First-principles data

At the HSE06 level, V_Pt^× (next to 2 Si) in tetragonal Y2Pt5Si2 (space group P4/mmm) (36-atom cell) shows a density of electronic states g(E) within roughly 0.4 eV on either side of the Fermi level of 0.297 states/eV per atom.

At the HSE06 level, tetragonal NbPt3Al2 (space group P4/mmm) (remark: doubtful: it includes the strain energy of another functional's geometry) shows an enthalpy of formation of -1.01 eV per atom.

At the r2SCAN level, Si_C in hexagonal TiNbGaC (space group P-6m2) (25% Si) shows a cell length a of 3.056 angstrom, a c-axis length of 14.45 angstrom, a mean dopant–neighbour distance over the 6 closest atoms of 2.721 angstrom and a volume change per atom of 4.770 %.

At the PBEsol level, the (10-11) surface of MgHfO3 (space group R-3) (4.4 Å film) shows a conduction band minimum below the vacuum level of 1.60 eV.

According to r2SCAN, Ga_Ge in wurtzite-stannite Cu2ZnGeS4 (1 in 4) has a cell length a of 7.397 angstrom, a unit cell dimension b of 6.491 angstrom, a c-axis length of 6.178 angstrom, a mean dopant–neighbour distance over the 4 closest atoms of 2.280 angstrom and a volume change per atom of 0.073 %.

According to r2SCAN+rVV10, monoclinic FeBi2F8 (space group C2/m) (remark: doubtful) has a harmonic mean of the directional hole effective masses of 7.000 mₑ.

At the HSE06 level, In_Mg in orthorhombic MgVO3 (space group Cmcm) (1 in 6) shows a substitution energy of 4.83 eV.

According to PBEsol, monoclinic Ru5Rh (001) (space group C2/m) (8.5 Å film) has a workfunction of 5.18 eV.

According to r2SCAN, hexagonal Y3Pd2Sn3 (10-10) (space group P-62m) (6.5 Å film) has a surface energy of 1.34 J/m2.

At the r2SCAN level, tetragonal FeCo2Al3 (110) (space group P4/mmm) (4.0 Å film) shows a computed band gap Eg of 0.00 eV.

At the PBEsol+DMFT level, a neutral Mn vacancy in MnIr3Al2 (space group P4/mmm) (24-atom cell) shows a largest persistent d-electron local moment in the paramagnet of 3.753 μ_B and a largest instantaneous d-shell moment m_inst of 3.897 μ_B.

According to MS0, Pb_Ag in triclinic Cs2AgNbS4 (space group P-1) (1 in 4) (remark: doubtful: it includes the strain energy of another functional's geometry) has a substitution energy of 1.53 eV.

At the rVV10 level, a sheet of Ta2AgF12 (space group P-1) (1 layer) shows a density of electronic states g(E) within roughly 0.2 eV on either side of the Fermi level of 0.375 states/eV per atom.

According to r2SCAN, a neutral Al vacancy in LiAgAl2Se4 (space group I-42m) (40-atom cell) has a total magnetization of the cell of 3 μ_B and a largest local magnetic moment (spin contribution) of 0.240 μ_B.

At the HSE06 level, orthorhombic NaBi3O4Br2 (110) (space group Amm2) (3.9 Å film) shows a computed band gap Eg of 3.66 eV.

At the BEEF-vdW level, orthorhombic In5P2Sb3 (space group Immm) (remark: doubtful: it includes the strain energy of another functional's geometry) shows an enthalpy of formation of 0.08 eV per atom.